MACE-MPA-0 (machine-learned potential) predicts that PtNi2 intermetallic in I4/mmm has a cell volume per atom of 12.7 Å^3/atom.